1. As-vacancy defect close to the HfO$_2$-on-GaAs(001) interface (GaAs termination: Ga), 7.6 Å into the GaAs from interface 1, the upper cation-terminated (001) face of GaAs against HfO2, at a site bonded to 4 Ga, Fermi level at the VBM of GaAs, against grey As: HISS (remark: one site in one model; includes a wider rearrangement of the stack; not checked against measurements) formation energy, charge state -2 6.63 eV
2. the reaction WCl6(g) + 3 H2O(g) → W(s) + 3/2 O2(g) + 6 HCl(g): r²SCAN+rVV10//rev-vdW-DF2 (remark: this method missed its lab check, putting depositions too far uphill) ZPE-uncorrected reaction energy (electronic energies only) 8.60 eV, free energy of reaction, ΔG$_r$, at 200 °C and a partial pressure of 1 bar for each gas 5.72 eV, free energy of reaction, ΔG$_r$, at 300 °C and a partial pressure of 1 bar for each gas 5.24 eV, free energy of reaction, ΔG$_r$, at 400 °C and a partial pressure of 1 bar for each gas 4.75 eV
3. RuAl(110) with 4.0 Cl per nm² on its terrace, etch step *RuCl3 + *Cl → RuCl4(g) (the Ru is an adatom, and takes Cl from the terrace), 1.00 nm² cell: r²SCAN+rVV10 (remark: not checked against measurements; r2SCAN+rVV10's magnetism here may be an artefact) reaction energy with the products still adsorbed -0.50 eV
4. zinc-blende SiGe in F-43m, S on Si's site, an ordered alloy, charge +1, spin 1/2, about Td symmetry, nucleus: Ge with 4 Si at 2.40 Å, 7.75 Å from the atom with the most spin, mean of 12 alike: r²SCAN on HSE06 geometries (remark: the isotropic part lacks core polarization) isotropic hyperfine coupling A$_{iso}$ of the ⁷³Ge nucleus -2.04 MHz, uniaxial part (A∥ − A$_{iso}$)/2 of the Ge-73 hyperfine tensor -0.11 MHz
5. fluorinated monoclinic HfO$_2$(001) with 7.6 × 10¹⁴ bridging F atoms/cm², surface Hf atom (bonded to 4 O and 2 F, and to N of the adsorbate; 1.1 Å below the adsorbate-free surface's top heavy atom) beside intact adsorbed N2, surface concentration Γ = 0.95 nm⁻²: r²SCAN+rVV10 (remark: one of several forms of this termination; the surface is metastable, as it has a lower form) shortest Hf–O bond length 1.93 Å, d$_{max}$(Hf–O) 2.19 Å, shortest Hf–F bond length 2.09 Å, d$_{max}$(Hf–F) 2.15 Å, r(Hf_surf–N_ads) 2.54 Å
6. ceria (CeO2) in Fm-3m, Cr on Ce's site: HSE06 hybrid DFT (remark: this charge state isn't settled) Cr–O nearest-neighbour bond length for charge +2 1.64 Å, distance of the Cr atom from the lattice site, charge +2 0.00 Å, Cr–O nearest-neighbour bond length for charge 0 1.77 Å, distance of the Cr atom from the lattice site, charge 0 0.76 Å, Cr–O nearest-neighbour bond length for charge -2 1.76 Å, distance of the Cr atom from the lattice site, charge -2 0.75 Å
7. wurtzite gallium nitride, Sc dopant on a Ga site adjacent to the H interstitial, lowest formation energy configuration for each q: r2SCAN meta-GGA (remark: not checked against measurements) relaxation volume ΔV$_{rel}$ of the -1 charge state, Fermi energy at the valence band edge 8.9 Å^3, relaxation volume (charge state -1, electron reservoir at the CBM) 3.2 Å^3, dE_f/dε_∥ ((001) biaxial strain, tension positive, charge state -1, E$_F$ = E$_{VBM}$) -130 meV/%, minimum ∂E$_{form}$/∂ε over orientations, uniaxial tension along [100] with lateral relaxation, charge state -1, Fermi level at E$_v$ -47 meV/%, upper limit over orientations of the formation energy vs. tensile strain slope, uniaxial stress along [100], charge -1, Fermi energy at the valence band edge -38 meV/%
8. a-InGaO (In:Ga = 3:1), O atom (neighbours In at 2.08 Å (which has 6 O), In at 2.09 Å (6 O), In at 2.19 Å (6 O); 2.63 Å from the defect) at interstitial H (charge -1; as H on metal; nearest metals In at 1.8 Å, Ga at 2.1 Å, In at 2.7 Å, In at 2.9 Å and In at 3.3 Å): HSE06 ΔSCF on r²SCAN geometries (remark: not checked against measurements; a learned potential made the glass; usually not the lowest form at this charge; without the cell's charged background, about 0.2 eV higher per unit of positive charge) XPS chemical shift ΔE$_b$ of the O 1s level relative to its mean in the defect-free film -0.94 eV
9. a-In–Ga–Zn–O with cation ratio In:Ga:Zn = 1:2:1, Ga atom (bonded to 4 O at 1.82 to 1.89 Å) (the 3rd highest in coupling of 3 such), quenched structure 6, no defects: LAK on r²SCAN geometries (remark: such values missed their lab check; a learned potential made the glass) C_Q(⁷¹Ga) -15.0 MHz
10. fluorinated β-Ga$_2$O$_3$(010) (reconstructed, terminal and bridging F) with 2.2 O per nm² each replaced by 2 F, reaction O(surface) + 2 HF(g) → 2 F(surface) + H2O(g), 1.37 nm² slab cell: r²SCAN+rVV10 (remark: not checked against measurements; a rebuilt layer, which a real surface needn't reach) average ΔE of reaction over the coverage range from zero to the present coverage -0.94 eV
11. a-InGaO (In:Ga = 1:2), O atom (neighbours Ga at 1.94 Å (which has 5 O), In at 2.20 Å (6 O), In at 2.22 Å (5 O), In at 2.46 Å (5 O); 1.55 Å from the defect) at an O vacancy (charge 0; the missing O was bonded to 2 In and 1 Ga; nearest metals Ga at 1.6 Å, In at 1.7 Å, In at 2.7 Å, In at 2.9 Å and Ga at 3.4 Å), 1 eV line broadening, absolute energy scale set by the measured peak of ZnO: r²SCAN with a full core hole (remark: not checked against measurements; a learned potential made the glass) O K-edge XANES peak height (absolute cross section, peak 1 of 4) 0.65 Mb, O K-edge XAS intensity at the top of peak 2 of 4 (as a cross section) 0.82 Mb, O K-edge XANES intensity at the top of peak 3 of 4 (as a cross section) 0.65 Mb, O K-edge absorption cross section at the 4th of 4 peaks 0.48 Mb
12. aqueous cleavage of the Si-O bond of SiF-O at a corner of the cage Si4O6, whose other corners bear H (a cluster model of SiO2) by water (helped by H3PO4), with 3 extra explicit water molecules and 1 M etchant, via an associative route: ωB97M-V/SMD//B3LYP-D4 (remark: this method missed its lab check) gas-phase electronic contribution to the activation free energy at 25 °C -11.8 kJ/mol, implicit solvation contribution to the free energy barrier at 25 °C -7.2 kJ/mol, ΔZPVE term in ΔG‡ (25 °C) -0.9 kJ/mol, thermal enthalpy contribution to the Gibbs free energy of activation at 25 °C -2.2 kJ/mol, entropic barrier −TΔS‡ at 25 °C 62.6 kJ/mol